Simulation summary

## Al(CH3)2Cp adsorbed on Al-terminated Al3Ta(110)
rev-vdW-DF2 results
remark: some starts fell apart, so it may be short-lived
minimum Al-Al bond length between adsorbate and surface: 2.64 Å
d(Al_ads–Ta_surf), shortest: 2.80 Å
d(C_ads–Al_surf), shortest: 2.23 Å
length of the longest Al-C bond within the adsorbed species: 2.21 Å
maximum C–C bond distance in the adsorbate: 1.45 Å

## adsorbed Al(C₂H₅)Br on Al/Sc-terminated Al₃Sc(111)
rev-vdW-DF2 results
minimum Al-Al bond length between adsorbate and surface: 2.65 Å
d(Al_ads–Sc_surf), shortest: 3.01 Å
d(Br_ads–Sc_surf), shortest: 2.77 Å
Al–Br bond length in the adsorbate: 2.46 Å
Al–C bond length in the adsorbate: 1.98 Å
C–H bond length in the adsorbate: 1.10 Å